DFT results

1. ordered Cd0.5Zn0.5Te (space group P3m1, no. 156), +1.5% strain along the [11-20] axis, no transverse cell relaxation: PBE0@PBE computed lowest direct bandgap 2.201 eV
2. ordered AlP0.875As0.125 (space group R3m, no. 160), biaxial ε∥ = -0.75%, (0001) plane: DFT-PBE volume 21 Å^3/atom
3. LiPC2O6 (space group R32, no. 155): DFT-PBE volume 10 Å^3/atom
4. La2FeAlO6 (space group P4/mmm, no. 123): DFT-PBE (remark: doubtful: it includes the strain energy of another functional's geometry) E_form -2.9 eV atom⁻¹